LiZnP (space group F-43m, cubic), +1% strain applied along the [001] axis by DFT-PBE -> lowest q = 0 optical phonon frequency ν_opt (minus sign if imaginary) 218.6 cm^-1, ε_∞ (isotropic average) 10.00, orientationally averaged refractive index in the long-wavelength limit 3.163
PbSnO3 (space group Cmcm, orthorhombic), lattice fixed to that of PbGeO3 by PBE+D3(BJ) -> lowest q = 0 optical phonon frequency ν_opt (minus sign if imaginary) 54.43 cm^-1
3C-SiC (space group F-43m), -1.5% uniaxial strain along [110] by SevenNet-l3i5 (machine-learned potential) -> lowest q = 0 optical phonon frequency ν_opt (minus sign if imaginary) 697.4 cm^-1
AlAgTe2 (space group P-421m, tetragonal) by PET-OMat-S (machine-learned potential) -> lowest q = 0 optical phonon frequency ν_opt (minus sign if imaginary) -109.9 cm^-1
BiTe (space group Fm-3m, cubic), +1.5% biaxial (110) strain at constant perpendicular cell length by PET-OMAD-S (machine-learned potential) -> lowest q = 0 optical phonon frequency ν_opt (minus sign if imaginary) 95.09 cm^-1
CoAl2O4 (space group Fd-3m), +3.6% biaxial strain in the (001) plane by PET-OMat-S (machine-learned potential) -> lowest q = 0 optical phonon frequency ν_opt (minus sign if imaginary) 177.8 cm^-1
ZrPtS4 (space group P2/m), +3% uniaxial strain along [001] by PBE+D3(BJ) -> lowest q = 0 optical phonon frequency ν_opt (minus sign if imaginary) -121.5 cm^-1
Ba2TiSnO6 (space group Fm-3m, cubic) by DFT-PBEsol -> lowest q = 0 optical phonon frequency ν_opt (minus sign if imaginary) 123.8 cm^-1, ε_∞ (isotropic average) 5.332
In2GaAsSb2 (space group P3m1), +1% uniaxial strain along [1-100] by DFT-PBE -> lowest q = 0 optical phonon frequency ν_opt (minus sign if imaginary) 33.66 cm^-1
CdZnSe2 (space group Pmc21, orthorhombic) by PET-MAD-S 1.6 (machine-learned potential) -> lowest q = 0 optical phonon frequency ν_opt (minus sign if imaginary) 39.93 cm^-1
ScAlAs2 (space group P4/mmm, tetragonal) by SevenNet-l3i5 (machine-learned potential) -> lowest q = 0 optical phonon frequency ν_opt (minus sign if imaginary) 53.18 cm^-1
rock-salt SnS, biaxially strained by -1% in the (001) plane by DFT-PBEsol -> lowest q = 0 optical phonon frequency ν_opt (minus sign if imaginary) 42.71 cm^-1